With ωB97M-V without VV10//ωB97X-D3(BJ), we obtain for gaseous HfF4(CO) (name: carbonyltetrafluorohafnium) (remark: not checked against measurements) a mean static electronic polarizability of 7.05 Å³.

With ωB97M-V without VV10//ωB97X-D3(BJ), we obtain for gaseous ReO2Br (name: bromodioxorhenium) (remark: not checked against measurements) a mean static electronic polarizability of 9.54 Å³.

With ωB97M-V without VV10//ωB97X-D3(BJ), we obtain for gaseous ReBr4 (name: rhenium tetrabromide) (remark: not checked against measurements) a mean static electronic polarizability of 20.0 Å³.

With ωB97M-V without VV10//ωB97X-D3(BJ), we obtain for gaseous GeCl3(NCO) (name: trichloro(isocyanato)germane) (remark: not checked against measurements) a mean static electronic polarizability of 13.3 Å³.

Calculations on gaseous LuBr2 (name: lutetium dibromide) with ωB97M-V without VV10//ωB97X-D3(BJ) (remark: not checked against measurements) yield a mean static electronic polarizability of 16.2 Å³.

With ωB97M-V without VV10//ωB97X-D3(BJ), we obtain for gaseous MoBr2(CO)3 (name: dibromotricarbonylmolybdenum) (remark: not checked against measurements; a ground state's spin is unsure) a mean static electronic polarizability of 20.1 Å³.

With ωB97M-V without VV10//ωB97X-D3(BJ), we obtain for gaseous Ta(OMe)5 (name: pentamethoxotantalum) (remark: not checked against measurements) a mean static electronic polarizability of 19.7 Å³.

With ωB97M-V without VV10//ωB97X-D3(BJ), we obtain for gaseous Al(vinyl)3 (name: trivinylaluminium) (remark: not checked against measurements) a mean static electronic polarizability of 15.1 Å³.

Calculations on gaseous HfBr(NMe2)2 (name: bromobis(dimethylamido)hafnium) with ωB97M-V without VV10//ωB97X-D3(BJ) (remark: not checked against measurements) yield a mean static electronic polarizability of 21.3 Å³.

Calculations on gaseous AlMe2(AsH3) (name: (arsine)dimethylaluminium) with ωB97M-V without VV10//ωB97X-D3(BJ) (remark: not checked against measurements) yield a mean static electronic polarizability of 17.1 Å³.

With ωB97M-V without VV10//ωB97X-D3(BJ), we obtain for gaseous Zr(NH2)2 (name: diamidozirconium) (remark: not checked against measurements; a ground state's spin is unsure; spin-contaminated) a mean static electronic polarizability of 15.6 Å³.

With ωB97M-V without VV10//ωB97X-D3(BJ), we obtain for gaseous InMe(NMe3) (name: methyl(trimethylamine)indium) (remark: not checked against measurements) a mean static electronic polarizability of 17.7 Å³.